Simulation summary

At the LDA level, a 2D form of CrSCl (2L, parallel, top-layer Cl over bottom-layer Cr) (remark: doubtful) shows an E_vac − E_CBM of 5.7 eV.
According to PBEsol, Mg4ZnHgAs4 in P3m1 (1 + 1 superlattice) has an optical absorption threshold at 10 per micron of 1.357 eV, a reflectance R at λ = 589 nm of 45.55 %, a 589 nm refractive index of 4.578, an extinction coefficient at 589 nm of 1.586, a 193 nm refractive index of 0.868 and an extinction coefficient at 193 nm of 2.369.